Simulation summary

PBEsol gives Ni_Cr in Cr₂Rh (#227) (sublattice concentration 1/16) a near-Fermi-level density of states (DOS, window half-width ≈ 0.4 eV) of 0.943 states/eV per atom.
PET-MAD-S 1.6 (machine-learned potential) predicts that V_Mo× (next to 4 Mo and 4 Ta) in TaMo₃ (#123) (32-atom host supercell, Ta-rich regime) has a formation energy of 2.9 eV.
DD-RSH-CAM predicts that CaBi₂O₆ (#162) has a theoretical Eg of 3.8 eV.
optB86b-vdW predicts that a (11-20) film of InAu2SbBi2 (about 9 Å thick (on the ordered crystal's own axes)) (remark: doubtful) has a near-Fermi-level density of states (DOS, window half-width ≈ 0.2 eV) of 0.504 states/eV per atom.
r2SCAN gives V_Te× (8-fold site) in K₆MnTe₄ (#186) (44-atom supercell, referenced to the pure elements) a formation energy of 4.2 eV.
PET-OMat-S (machine-learned potential) predicts that Bi₆Te₃S₅ (#8) (remark: doubtful: it includes the strain energy of another functional's geometry) has a formation energy of -0.2 eV/atom.
PBEsol gives a (100)-oriented FeCo₃ surface (#139) (8.7 Å thin film) an average nearest-neighbor distance of 2.427 Å, a distance between the top and bottom atomic planes of the slab of 6.910 Å and a closest atom–atom distance of 2.406 Å.
PBEsol predicts that a film, in (010) orientation, of NiCu₂Al₂ (~7 Å thick ({001} of the parent tetragonal lattice), outermost Al replaced by In) (remark: doubtful) has a near-Fermi-level density of states (DOS, window half-width ≈ 0.2 eV) of 0.424 states/eV per atom.
LDA gives Ag4Sb3AsSe4 (Pm) (remark: doubtful: it includes the strain energy of another functional's geometry) a formation energy of 0.1 eV/atom.
PET-MAD-S 1.6 (machine-learned potential) predicts that Sc₆Zn₅Sn (#65) has a volume of 19 Å^3/atom.
rVV10 predicts that V_Te× (site 3 of 3) in WMoSeTe₃ (#25) (24-atom supercell, referenced to the pure elements) has a formation energy of 2.4 eV.
PBEsol gives a (101̄0)-oriented Sc₆PtSe₂ surface (#189) (6.5 Å thin film) a surface energy σ of 0.9 J/m^2.
HSEsol gives RbNaHgF₆ (#149) (remark: doubtful: the cell's symmetry or starting geometry may have kept it from a lower structure) a near-Fermi-level density of states (DOS, window half-width ≈ 0.2 eV) of 1.177 states/eV per atom.
PBEsol gives Ti_Ga× in Ti₃Ir₂Ga₃ (#189) (24-site supercell) a near-Fermi-level density of states (DOS, window half-width ≈ 0.4 eV) of 0.699 states/eV per atom.
optPBE-vdW gives Si_Al in HfGaAl₂ (#139) (sublattice concentration 1/18) a near-Fermi-level density of states (DOS, window half-width ≈ 0.4 eV) of 0.284 states/eV per atom.
BEEF-vdW gives Zn_In in CaAu₂In (#194) (sublattice concentration 1/8) an energy of substitution of 0.1 eV.
MACE-MPA-0 (machine-learned potential) predicts that Y₂PdGe (#38) has a lowest zone-center optical phonon frequency (negative if imaginary) of 93.18 cm-1.
MACE-MPA-0 (machine-learned potential) predicts that a (112̄0)-oriented Sc₂AsSe surface (#166) (7.6 Å thin film) has a surface energy σ of 1.0 J/m^2.
PBEsol gives SiGe3C6 (Cm) (remark: doubtful: the gap is so narrow that the bands may be crossed or inverted) a theoretical Eg of 0.1 eV.
PBEsol predicts that a (100)-oriented Hf₄Ru₃Ir surface (#139) (6.8 Å thin film) has a theoretical Eg of 0.0 eV.
HISS predicts that a (112̄0)-oriented Au₂CuSn₃ surface (#182) (11.1 Å thin film) has a near-Fermi-level density of states (DOS, window half-width ≈ 0.2 eV) of 0.367 states/eV per atom.
SevenNet-l3i5 (machine-learned potential) predicts that Hg_Au (site 2 of 2) in Au₃Cu (#59) (sublattice concentration 1/24) has an energy of substitution of 0.3 eV.
LDA predicts that Fe substituting for Mn in MnI4 (P-1) (1 in 6) (remark: doubtful: the moment doesn't fit the electron count, so bands are partly filled on this k-mesh) has a net spin magnetization integrated over the cell of 19.25 μB and a maximum local spin moment of 3.163 μB.
HSE06 predicts that a (010)-oriented V₅Ir surface (#65) (18.7 Å thin film) (remark: doubtful: it includes the strain energy of another functional's geometry) has a surface energy σ of 3.4 J/m^2.